Task: estimate the HSE06 on r²SCAN geometries result for an O atom (bonded to 2 In and 1 Ga; 2.61 Å from the defect) at an O vacancy holding one H (charge +1; as H on metal; the missing O was bonded to 4 In; nearest metals In at 2.1 Å, In at 2.3 Å, In at 2.3 Å, In at 2.5 Å and Ga at 3.5 Å) in a-InGaZnO (In:Ga:Zn = 3:1:2) (remark: such values missed their lab check; a learned potential made the glass).
Answer: quadrupole coupling C_Q of ¹⁷O 5.63 MHz

Task: estimate the r²SCAN with semicore states result for an O atom (bonded to 4 Zn at 1.92 to 2.21 Å) in amorphous InGaZnO4 quenched at 270 K/ps (pristine structure from quench run 2) (remark: such values missed their lab check; a learned potential made the glass).
Answer: quadrupole coupling C_Q of ¹⁷O -2.79 MHz

Q: What does LAK on r²SCAN geometries give for an O atom (bonded to 2 Ga and 2 Zn; 3.40 Å from the defect) at interstitial H (charge -1; as H on metal; nearest metals Zn at 1.8 Å, In at 1.8 Å, Zn at 3.0 Å, Ga at 3.0 Å and In at 3.0 Å) in a-InGaZnO (In:Ga:Zn = 2:1:2) (remark: such values missed their lab check; a learned potential made the glass; usually not the lowest form at this charge; includes a lasting rearrangement of the glass)?
A: The quadrupole coupling C_Q of ¹⁷O is -3.02 MHz.

Q: What does HSE06 on r²SCAN geometries give for an O atom (bonded to 3 In; 3.45 Å from the defect) at an O vacancy (charge +2; the missing O was bonded to 3 In and 1 Ga; nearest metals Ga at 2.1 Å, In at 2.5 Å, In at 2.5 Å, In at 2.7 Å and In at 3.3 Å) in a-InGaZnO (In:Ga:Zn = 3:1:1) (remark: such values missed their lab check; a learned potential made the glass)?
A: The quadrupole coupling C_Q of ¹⁷O is 4.50 MHz.

Task: estimate the DFT (r2SCAN) result for an O atom (bonded to 1 In and 2 Zn; 3.11 Å from the defect) at interstitial H (charge -1; as H on metal; nearest metals In at 1.9 Å, In at 1.9 Å, Zn at 3.5 Å, Zn at 3.5 Å and In at 3.6 Å) in a-InGaZnO (In:Ga:Zn = 4:2:3) (remark: such values missed their lab check; a learned potential made the glass; usually not the lowest form at this charge; includes a lasting rearrangement of the glass).
Answer: quadrupole coupling C_Q of ¹⁷O 5.74 MHz and field-gradient asymmetry η 0.59

Q: What does HSE06 on r²SCAN geometries give for an O atom (bonded to 1 In, 1 Ga and 1 Zn; 2.72 Å from the defect) at an O vacancy holding two H (charge +2; as one H on metal and a hydroxyl; the missing O was bonded to 1 In, 2 Ga and 1 Zn; nearest metals Zn at 1.8 Å, In at 2.0 Å, Ga at 2.4 Å, Ga at 2.8 Å and Ga at 3.2 Å) in amorphous In-Ga-Zn oxide (In:Ga:Zn = 1:2:1) (remark: such values missed their lab check; a learned potential made the glass; includes a lasting rearrangement of the glass)?
A: The quadrupole coupling C_Q of ¹⁷O is 5.38 MHz.

Q: What does DFT (r2SCAN) give for an O atom (bonded to 1 In and 3 Zn; 2.95 Å from the defect) at an O vacancy (charge 0; the missing O was bonded to 4 Zn; nearest metals Zn at 1.7 Å, Zn at 1.9 Å, Zn at 1.9 Å, Zn at 3.0 Å and In at 3.4 Å) in a-InGaZnO (In:Ga:Zn = 1:1:4) (remark: such values missed their lab check; a learned potential made the glass)?
A: The quadrupole coupling C_Q of ¹⁷O is 1.56 MHz and the field-gradient asymmetry η is 0.79.

Q: What does HSE06 on r²SCAN geometries give for an O atom (bonded to 3 Zn at 1.93 to 1.96 Å) in amorphous Ga-Zn oxide (Ga:Zn = 1:5) (defect-free, quenched sample 1) (remark: such values missed their lab check; a learned potential made the glass)?
A: The quadrupole coupling C_Q of ¹⁷O is 4.46 MHz.

Q: What does LAK on r²SCAN geometries give for an O atom (bonded to 3 In at 2.07 to 2.11 Å) in amorphous In-Ga-Zn oxide (In:Ga:Zn = 2:1:1) (defect-free, quenched sample 3) (remark: such values missed their lab check; a learned potential made the glass)?
A: The quadrupole coupling C_Q of ¹⁷O is 3.47 MHz.

Q: What does HSE06 on r²SCAN geometries give for an O atom (bonded to 4 In and 1 Zn at 2.02 to 2.46 Å) in a-InGaZnO (In:Ga:Zn = 4:1:1) (pristine structure from quench run 3) (remark: such values missed their lab check; a learned potential made the glass; the sign means little, as η is near 1)?
A: The quadrupole coupling C_Q of ¹⁷O is 1.00 MHz.

Q: What does LAK on r²SCAN geometries give for an O atom (bonded to 3 Ga; 2.62 Å from the defect) at an O vacancy holding one H (charge +1; as H on metal; the missing O was bonded to 3 Ga; nearest metals Ga at 1.9 Å, Ga at 2.1 Å, Ga at 2.3 Å, In at 3.0 Å and Ga at 3.4 Å) in amorphous In-Ga-O with In:Ga = 1:5 (remark: such values missed their lab check; a learned potential made the glass)?
A: The quadrupole coupling C_Q of ¹⁷O is 6.51 MHz.

Task: estimate the HSE06 on r²SCAN geometries result for an O atom (bonded to 1 In and 3 Zn; 2.84 Å from the defect) at an O vacancy (charge 0; the missing O was bonded to 1 In and 3 Zn; nearest metals In at 1.5 Å, Zn at 1.8 Å, Zn at 1.9 Å, Zn at 2.6 Å and Zn at 3.0 Å) in a-InGaZnO (In:Ga:Zn = 5:1:6) (remark: such values missed their lab check; a learned potential made the glass).
Answer: quadrupole coupling C_Q of ¹⁷O 1.12 MHz